Calculated properties

crystal  system  functional  remark  result
amorphous indium gallium oxide with an atomic In:Ga ratio of 1:5  O atom (bonded to 2 In and 2 Ga; 3.05 Å from the defect) at an O vacancy holding one H (charge +1; as H on metal; the missing O was bonded to 1 In and 2 Ga; nearest metals Ga at 1.7 Å, In at 2.1 Å, Ga at 2.3 Å, Ga at 3.2 Å and Ga at 3.4 Å)  LAK on r2SCAN geometries  such values missed their lab check; a learned potential made the glass  NQCC C_Q for ¹⁷O 1.87 MHz
amorphous indium gallium oxide with an atomic In:Ga ratio of 2:1  O atom (bonded to 4 In; 3.27 Å from the defect) at interstitial H (charge -1; as a hydroxyl; nearest metals Ga at 2.6 Å, In at 2.7 Å, In at 2.7 Å, In at 2.8 Å and Ga at 3.0 Å)  HSE06 on r2SCAN geometries  such values missed their lab check; a learned potential made the glass; it may ionize in a larger cell; metals trap two of the electrons, and in HSE06 such forms are almost never as stable as charge +1  NQCC C_Q for ¹⁷O -2.45 MHz
amorphous In-Ga oxide (In:Ga = 1:1)  O atom (bonded to 3 In; 3.28 Å from the defect) at an O vacancy holding one H (charge +1; as H on metal; the missing O was bonded to 1 In and 2 Ga; nearest metals Ga at 1.9 Å, In at 2.3 Å, Ga at 2.8 Å, In at 3.5 Å and In at 3.6 Å)  HSE06 on r2SCAN geometries  such values missed their lab check; a learned potential made the glass  NQCC C_Q for ¹⁷O -3.97 MHz
amorphous gallium zinc oxide with an atomic Ga:Zn ratio of 1:2  O atom (bonded to 1 Ga and 2 Zn; 3.16 Å from the defect) at interstitial H (charge +1; as a hydroxyl; nearest metals Zn at 2.2 Å, Ga at 2.5 Å, Zn at 2.5 Å, Zn at 2.9 Å and Ga at 3.0 Å)  HSE06 on r2SCAN geometries  such values missed their lab check; a learned potential made the glass  NQCC C_Q for ¹⁷O 4.43 MHz
a-InGaZnO (In:Ga:Zn = 1:3:6)  O atom (bonded to 2 Ga and 1 Zn; 1.89 Å from the defect) at interstitial H (charge -1; as a hydroxyl; nearest metals Zn at 2.4 Å, Ga at 2.4 Å, Ga at 2.6 Å, Ga at 2.8 Å and Zn at 3.1 Å)  HSE06 on r2SCAN geometries  such values missed their lab check; a learned potential made the glass; metals trap two of the electrons, and in HSE06 such forms are almost never as stable as charge +1; the sign means little, as η is near 1  NQCC C_Q for ¹⁷O -4.15 MHz
a-InGaZnO (In:Ga:Zn = 2:1:2)  O atom (bonded to 2 Ga and 2 Zn at 1.88 to 2.20 Å), pristine, quenched model 7  r2SCAN meta-GGA  such values missed their lab check; a learned potential made the glass  NQCC C_Q for ¹⁷O -4.20 MHz; electric field gradient asymmetry parameter 0.43
a-InGaZnO (In:Ga:Zn = 2:3:1)  O atom (bonded to 2 In, 1 Ga and 1 Zn; 3.59 Å from the defect) (the higher in coupling of 2 such) at an O vacancy holding two H (charge +2; as one H on metal and a hydroxyl; the missing O was bonded to 1 In and 2 Ga; nearest metals Ga at 1.9 Å, In at 2.1 Å, Ga at 2.5 Å, In at 3.1 Å and Ga at 3.5 Å)  HSE06 on r2SCAN geometries  such values missed their lab check; a learned potential made the glass; the sign means little, as η is near 1  NQCC C_Q for ¹⁷O -2.81 MHz
amorphous Ga-Zn oxide (Ga:Zn = 5:1)  O atom (bonded to 2 Ga and 1 Zn; 2.87 Å from the defect) at interstitial H (charge -1; as a hydroxyl; nearest metals Ga at 2.3 Å, Ga at 2.4 Å, Ga at 2.4 Å, Zn at 2.7 Å and Ga at 3.1 Å)  HSE06 on r2SCAN geometries  such values missed their lab check; a learned potential made the glass; metals trap two of the electrons; includes a lasting rearrangement of the glass  NQCC C_Q for ¹⁷O 5.67 MHz
amorphous gallium zinc oxide with an atomic Ga:Zn ratio of 2:1  O atom (bonded to 3 Ga; 2.42 Å from the defect) at an O vacancy (charge 0; the missing O was bonded to 3 Ga; nearest metals Ga at 1.4 Å, Ga at 1.9 Å, Ga at 2.7 Å, Zn at 3.2 Å and Ga at 3.5 Å)  HSE06 on r2SCAN geometries  such values missed their lab check; a learned potential made the glass  NQCC C_Q for ¹⁷O 5.26 MHz
amorphous form of InGaZnO4  O atom (bonded to 1 In, 1 Ga and 1 Zn; 2.98 Å from the defect) at interstitial H (charge -1; as H on metal; nearest metals Ga at 1.7 Å, Zn at 1.7 Å, Zn at 2.7 Å, Ga at 3.3 Å and Ga at 3.3 Å)  r2SCAN meta-GGA  such values missed their lab check; a learned potential made the glass; usually not the lowest form at this charge; includes a lasting rearrangement of the glass  NQCC C_Q for ¹⁷O 4.96 MHz; electric field gradient asymmetry parameter 0.38
amorphous gallium zinc oxide with an atomic Ga:Zn ratio of 1:5  O atom (bonded to 1 Ga and 2 Zn; 3.53 Å from the defect) at an O vacancy holding one H (charge -1; as H on metal; the missing O was bonded to 2 Ga and 1 Zn; nearest metals Ga at 1.4 Å, Ga at 1.6 Å, Zn at 1.7 Å, Zn at 3.2 Å and Zn at 3.3 Å)  HSE06 on r2SCAN geometries  such values missed their lab check; a learned potential made the glass; it may ionize in a larger cell; metals trap two of the electrons, and in HSE06 such forms are almost never as stable as charge +1  NQCC C_Q for ¹⁷O 5.44 MHz
amorphous Ga-Zn oxide (Ga:Zn = 1:1)  O atom (bonded to 4 Zn at 1.95 to 2.04 Å), defect-free, quenched sample 7  r2SCAN meta-GGA  such values missed their lab check; a learned potential made the glass  NQCC C_Q for ¹⁷O -2.91 MHz; electric field gradient asymmetry parameter 0.47
amorphous In-Ga-Zn oxide (In:Ga:Zn = 1:2:1)  O atom (bonded to 1 In, 1 Ga and 1 Zn; 3.35 Å from the defect) at interstitial H (charge -1; as a hydroxyl; nearest metals Ga at 2.4 Å, Zn at 2.6 Å, In at 3.0 Å, Ga at 3.1 Å and Ga at 3.5 Å)  LAK on r2SCAN geometries  such values missed their lab check; a learned potential made the glass; it may ionize in a larger cell; metals trap two of the electrons, and in HSE06 such forms are almost never as stable as charge +1  NQCC C_Q for ¹⁷O 3.39 MHz
amorphous indium zinc oxide with an atomic In:Zn ratio of 2:1  O atom (bonded to 4 In at 2.07 to 2.34 Å), pristine, quenched model 8  HSE06 on r2SCAN geometries  such values missed their lab check; a learned potential made the glass  NQCC C_Q for ¹⁷O 3.13 MHz
a-InGaZnO (In:Ga:Zn = 2:1:3)  O atom (bonded to 2 In, 1 Ga and 1 Zn at 1.87 to 2.25 Å), pristine, quenched model 5  HSE06 on r2SCAN geometries  such values missed their lab check; a learned potential made the glass  NQCC C_Q for ¹⁷O 3.32 MHz
amorphous indium zinc oxide with an atomic In:Zn ratio of 1:2  O atom (bonded to 2 In and 2 Zn; 3.65 Å from the defect) at an O vacancy holding one H (charge +1; as H on metal; the missing O was bonded to 4 Zn; nearest metals Zn at 1.9 Å, Zn at 1.9 Å, Zn at 2.4 Å, Zn at 3.1 Å and Zn at 3.2 Å)  HSE06 on r2SCAN geometries  such values missed their lab check; a learned potential made the glass; the sign means little, as η is near 1  NQCC C_Q for ¹⁷O 2.20 MHz